DFT results

1. Ge1 Ni4 Y1 [No. 65]: optB88-vdW electronic density of states near the Fermi level (within about 0.4 eV) 0.666 states/eV per atom
2. Hf4S3Se2Te3 [P3m1]: rVV10 electronic density of states near the Fermi level (within about 0.4 eV) 0.437 states/eV per atom
3. Ag1 Mg1 O6 Se2 [No. 12]: r²SCAN electronic density of states near the Fermi level (within about 0.4 eV) 0.211 states/eV per atom
4. Al3 Ga1 Rh4 Y2 [No. 38]: rSCAN electronic density of states near the Fermi level (within about 0.4 eV) 0.462 states/eV per atom